Simulation summary

crystal, symmetry, functional, resistivity at 300 K [μΩ cm]
Zr2TaCN, "C2, no. 5", PBEsol, 38.4